Compound; Symmetry; System; Method; Remark; Result
bond scission of adsorbed C2H6 that gives C2H5* and H* on iridium (100); -; -; rev-vdW-DF2; not checked against measurements; reaction energy for separately adsorbed reactants and products -0.43 eV
reaction Rh(acac)(cod)* → Rh(cod)* + acac* on Rh(111) precovered with 10.2 Si per nm²; -; 1.57 nm² cell, acac: acetylacetonate, cod: 1,5-cyclooctadiene; r²SCAN+rVV10//rev-vdW-DF2; "the same calculation in rev-vdW-DF2 missed its lab check on clean surfaces' barriers; a bond is so stretched that an adsorbate may be little more than its pieces; an adsorbed state may be short-lived; only an estimate, as no saddle converged; the slab's lower magnetic state isn't used"; forward barrier E_a,fwd, referenced to the adsorbed reactant 0.31 eV
LiF(100); -; ligand transfer F* + Zn(acac)2 → acac* + ZnF(acac), which hands acac to a top Li atom (originally bonded to 5 F), 1.18 nm² cell; r²SCAN+rVV10; the ligand ends on another atom; O-Li distance in the product between the atoms that were meant to bond 3.24 angstrom
HfZrO4; Pc; vacancy of O next to a vacancy of Zr, on the O site with 1 Hf + 2 Zr neighbours at a mean 2.11 Å, net spin 1 μB at charge +1 and 0 μB at charge 0, in a metastable form at charge +1; DD-r²SCAN; -; "total mass-weighted distortion ΔQ (+1/0) 3.19 amu^½ Å; max. atomic displacement, +1/0 0.17 angstrom"
h-BN; P63/mmc; Si_B-Be_B, at the measured lattice, charge +1, spin 1/2, about C1 symmetry, nucleus: N with 3 B at 1.44 to 1.48 Å, 2.51 Å from the atom with the most spin; HSE06; -; p-orbital spin population in the atom's PAW sphere 0.042 electrons
InGaAs2; -; recoiling In atom, CuAu-ordered zinc blende structure, bonded to 4 As, 144-atom cell at 0 K, kicked about 3° off [111], 2° from pointing at a bonded neighbour, on a line that passes 0.1 Å from the As atom 2.6 Å ahead, one trajectory after a recoil of 10.9 eV; r²SCAN molecular dynamics; -; "closest approach between any gallium atom and any indium atom in the cell 2.45 angstrom; closest approach between any two indium atoms in the cell 2.76 angstrom"
4H-SiC(11-20) passivated with hydrogen except at the sites involved; -; "reaction AlCl3(g) → AlCl2* + Cl* (dissociative adsorption; AlCl2 goes to the C atom and Cl to the Si atom) at two bonded surface atoms (bare Si and bare C), simulation cell of area 1.07 nm²"; r²SCAN+rVV10; "the saddle covers only a later part of the step; charges from the smooth valence density"; "AIM charge of the reacting C atom in the transition structure -2.78 e; AIM charge of the reacting Si atom in the transition structure 2.77 e; AIM charge of the reacting Al atom in the transition structure 2.32 e; AIM charge of the reacting Cl atom in the transition structure -0.78 e"
•Si≡(Ge,O,Si) dangling bond near the interface of the HfO2/SiO2/Si0.5Ge0.5(001) stack with the Si0.5Ge0.5 strained to Si; -; 0.4 Å into the Si0.5Ge0.5 from interface 4, the lower (001) face of Si0.5Ge0.5 against SiO2, total charge 0, reaction: among the atoms of Si• + HF, a step that breaks Hf-F and forms Si-F; LC-ωPBE; "one path at one site in one model; the products have a lower arrangement; not checked against measurements"; final-state energy relative to the isolated neutral dangling bond and gas-phase HF -1.13 eV
an extra Mn atom in hydrogenated amorphous silicon carbonitride (SiCN:H) with 39% H; -; Fermi level at mid-gap; r²SCAN+rVV10 on r²SCAN geometries; "not checked against measurements; the glass is a bond-switching model; no lower charge was tried"; stable charge state q 0.00 e
second intermediate in the aqueous cleavage of the Si-O bond of Si(OH)3-OAs(OH)2 (a cluster model of arsenic-doped oxide) by HF with H3PO4; -; "3 further explicit waters, etchant at 1 mol/L, its parts already together, associative path; at this point: adduct"; B3LYP-D4/C-PCM; -; "Si-O bond distance (bond to the leaving group) 1.853 angstrom; new Si–F bond length 1.708 angstrom; entering group–reaction centre–leaving group bond angle 179 deg"
Al-site Ag at the symmetric tilt grain boundary with (112) boundary plane and [1-10] tilt axis in θ-CuAl2; -; A = 0.83 nm² per solute; r2SCAN; not checked against measurements; min E_seg vs. substitutional solute in bulk CuAl2 (E_seg < 0: segregation favored) -0.56 eV
reaction of CuI with SiHCl3 to form Cu(SiCl3) and HI in the gas phase; -; -; ωB97X-D3(BJ); -; "r_Cu–Si (new bond in product 1) 2.23 angstrom; Mayer's bond order for the new copper-silicon bond in the first-listed product 1.04; Hirshfeld atomic charge of copper in product 1 0.30 e; new H–I bond length in the second product 1.61 angstrom; Mayer bond index for the H-I bond formed in the second product 0.99"
wurtzite AlN; P63mc; Y_Al-Sc_Al, minimum-energy configuration at every charge state; HSEsol; not checked against measurements; "lowest principal elastic dipole moment at charge -1 and E_F = E_v (positive sign: defect expands the lattice) 19.6 eV; middle principal elastic dipole moment at charge -1, Fermi level at VBM (sign convention: positive expands the crystal) 33.0 eV; largest principal value of the elastic dipole tensor in charge state -1 with the Fermi level at the VBM (positive for lattice expansion) 35.9 eV"
P out-diffusion at the Si-terminated hex-MoSi2(10-11) surface; -; 1.4 P/nm², subsurface (≤ 2.15 Å deep) → surface, most stable site of each; rev-vdW-DF2 + harmonic transition-state theory; "not checked against measurements; a host atom moved far off its site; metastable, as a structure with a displaced host atom lies over 1 eV lower; the saddle leads to a state with a displaced host atom"; "common logarithm of the first-order rate constant (s⁻¹) at 200 °C 5.5; common logarithm of the first-order rate constant (s⁻¹) at 300 °C 6.8; common logarithm of the first-order rate constant (s⁻¹) at 400 °C 7.7"
Sc at the coherent Σ3 (112)[1-10] twin STGB of Mo (bcc); -; substituted for Mo, areal solute concentration 2.74 atoms/nm²; LAK + Landauer transport; "the same calculation in r2SCAN missed its lab check on pure metals' clean boundaries; the solute hardly binds there; the solute's site lies off the boundary plane; may not be converged"; "solute contribution to the specific grain boundary resistance 0.192 fΩ m²; specific resistance (resistance × area) 0.868 fΩ m²; mean reflection coefficient for electrons 50.0 %; ballistic Landauer conductance per unit area 0.5761 ×10¹⁵ S/m²"
monoclinic Ga2O3; -; Mg_Ga-F_O, charge 0, on the O site with 3 Ga at 1.84 to 1.94 Å and the Ga site with 6 O at 1.94 to 2.07 Å, atom: O with 2 Ga at 1.80 to 1.91 Å and 1 Mg at 2.00 Å, 2.0 Å from the defect; r2SCAN; -; "ground-state partial charge on oxygen from Bader analysis -1.35 e; Δq_Bader(O) relative to the pristine bulk -0.05 e"
corundum (Al2O3); -; Zn_Al-Si_Al, charge +1, spin 1/2, about C1 symmetry, nucleus: O with 3 Al at 1.87 to 1.94 Å and 1 Zn at 2.06 Å, 2.56 Å from the atom with the most spin; PBEsol on HSE06 geometries; -; "¹⁷O hyperfine coupling (A_xx + A_yy + A_zz)/3 -17.7 MHz; anisotropic part b of the ¹⁷O hyperfine interaction (A∥ = a_iso + 2b) -26.3 MHz; ¹⁷O nuclear quadrupole coupling e²Qq/h -3.00 MHz; atomic spin population (Voronoi partitioning) 0.163 electrons"
clean InP(110); -; neutral Mg atom on In's site, 1.47 nm² cell; r²SCAN+rVV10; -; "Bader charge of the Mg atom in the top atomic layer 1.58 e; Bader partial charge on magnesium in the 2nd atomic layer 1.61 e; third-layer Mg Bader charge 1.61 e; Mg Bader charge (4th atomic layer) 1.62 e; Bader charge of Mg in the fifth subsurface layer 1.62 e"
MgO; Fm-3m; Pt on Mg's site, charge -1, spin 1/2, about D4h symmetry, nucleus: Mg with 6 O at 1.99 to 2.12 Å, 4.23 Å from the atom with the most spin, mean of 4 alike; DD-PBE0 on HSE06 geometries; the isotropic part lacks core polarization; "²⁵Mg isotropic hyperfine coupling constant -3.99 MHz; b(²⁵Mg) = (A∥ − a)/2 -0.35 MHz"
Mn in place of Sc at the Al3Sc(111) / TaN(0001) (WC-type, Ta-terminated) coincidence interface; -; 0.87 nm² of interface per solute atom, surface cell ratio 1:4, relative rotation 0°, residual TaN strain -1.6% / -1.6%; RPBE; "not checked against measurements; an idealized interface, with no sites tried inside the TaN"; min E_seg vs. substitutional solute in bulk Al3Sc (E_seg < 0: segregation favored) -0.53 eV
SiH3Cl* → SiH3* + Cl* on Br-precovered, Si-terminated NbSi2(10-12) (6.5 Br/nm²); -; A = 1.53 nm²; RPBE//rev-vdW-DF2; "the surface itself rearranges; only an estimate, as no saddle converged"; "reverse E_a relative to isolated adsorbed products 0.78 eV; transition-state level on the energy profile, with the gas-phase reactant as zero 1.84 eV"
outward migration of atomic fluorine at the silicon-terminated (021) surface of ZrSi2; -; axes c < a < b, 1.6 F atoms/nm², from its most stable site 2.58 to 5.16 Å deep to that up to 2.58 Å deep; BEEF-vdW on rescaled rev-vdW-DF2 geometries; "not checked against measurements; the saddle leads to a state with a displaced host atom"; overall energy barrier without zero-point correction 0.34 eV
amorphous In-Ga oxide (In:Ga = 2:1); -; O atom (bonded to 2 In and 1 Ga at 1.84 to 2.10 Å), defect-free, quenched sample 7; r²SCAN with semicore states; "such values missed their lab check; a learned potential made the glass"; nuclear quadrupole coupling constant C_Q of ¹⁷O 5.50 MHz
amorphous SiO2 sandwiched between TaN(001) electrodes with 4.0 additional O atoms/nm²; -; "Si atom (bonded to 3 O at 1.63 to 1.65 Å and 1 N at 1.69 Å; bonded to the added N; 2.9 Å into the amorphous SiO2 from the electrode's outer plane) at interstitial N (2.0 Å into the amorphous SiO2 from the electrode's outer plane) in a stack"; r²SCAN ΔSCF; "atoms' shifts narrowly missed their lab check; one small model of the interface; atoms move off their sites; the shift's zero is unsure by a few tenths of an eV; the frozen core made Si's shifts 12% too large in test molecules"; Si 2p XPS chemical shift from the mean binding energy 3–5.5 Å from the metal electrode in defect-free amorphous SiO2 -1.56 eV
zincite (ZnO); -; Na_Zn-N_O, charge -1, spin 1/2, about C3v symmetry, nucleus: Zn with 1 N at 1.93 Å and 3 O at 1.98 to 2.01 Å, 1.93 Å from the atom with the most spin, mean of 3 alike; HSE06; the isotropic part lacks core polarization; "smallest-magnitude principal value of the ⁶⁷Zn hyperfine tensor -24.5 MHz; middle ⁶⁷Zn A-tensor principal value (ordered by magnitude) -26.1 MHz; principal component of A(⁶⁷Zn) with the largest absolute value -31.8 MHz"
Bi impurity at the Σ9 (114)[1-10] symmetric tilt grain boundary in face-centered cubic Cu; -; A = 1.08 nm² per solute; r2SCAN; this method missed its lab check; E_seg at the most favorable segregation site, relative to a substitutional site in bulk Cu (negative if bound) -0.97 eV
dissociation of adsorbed ZrF3 into ZrF2* and F* on Al-terminated ZrAl3(110) (D0₂₃ structure); -; -; harmonic transition-state theory on RPBE//rev-vdW-DF2; -; "200 °C forward rate constant, log10(k/s⁻¹) 6.5; 300 °C forward rate constant, log10(k/s⁻¹) 7.7; 400 °C forward rate constant, log10(k/s⁻¹) 8.5; lg(k_rev/s⁻¹) at 300 °C, site-normalised, unit coverages 6.9"
O vacancy with 2 added F atoms near the amorphous La2O3/amorphous SiO2 interface; -; distance from interface 1 into the amorphous La2O3: 1.8 Å; HISS; "one site in one model; shallow levels aren't counted; includes a wider rearrangement of the stack"; "most stable defect charge state with the Fermi energy at the amorphous La2O3 valence-band edge 2 e; stable charge state at the CBM of amorphous La2O3 0.00 e"
gas-phase ligand exchange Ir(EtCp)(CO)2 + AlCl3 → IrCl(CO)2 + Al(EtCp)Cl2; -; -; ωB97M-V//ωB97X-D3(BJ); -; "Eckart transmission coefficient for the highest-energy transition state at 100 °C 1; Eckart transmission coefficient for the highest-energy transition state at 200 °C 1; Eckart transmission coefficient for the highest-energy transition state at 300 °C 1; Eckart transmission coefficient for the highest-energy transition state at 400 °C 1"
one adsorbed Ge atom on an Re(0001) substrate; -; -; transition-state theory on RPBE with r²SCAN+rVV10's prefactor; the same calculation in r2SCAN+rVV10 missed its lab check on barriers; "hopping rate per path in the easiest direction at 25 °C 5.1e+09 s⁻¹; hopping rate per path in the easiest direction at 100 °C 1.7e+10 s⁻¹; hopping rate per path in the easiest direction at 250 °C 7e+10 s⁻¹"
Mo(NH3)(PF3)5* dissociation to Mo(NH2)(PF3)5* and H* on the Mo/N termination of β-Mo2N(001); -; -; r²SCAN+rVV10//rev-vdW-DF2; the same calculation in rev-vdW-DF2 missed its lab check; forward barrier E_a,fwd, referenced to the adsorbed reactant 0.59 eV
the aqueous cleavage of the Ti-N bond of Ti(NH2)3-NHTi(NH2)3 (a cluster model of a nitrogen-rich nitride of Ti) by water; -; 3 further explicit waters, in pure water, hydrolysis; ωB97M-V/C-PCM//B3LYP-D4; "this method missed its lab check; the change with temperature is unreliable; the metal has fewer neighbors than in many solids, so may react far more easily than its film; the metal may hold too few waters; ωB97M-V's barriers on metals are below measured ones; forms with a further bridge, which can be much lower, were left out"; "log10 of the Eyring rate constant per bond (s⁻¹) in pure water at 80 °C 8.0; log10 of the Eyring rate constant per bond (s⁻¹) in pure water at 160 °C 8.9"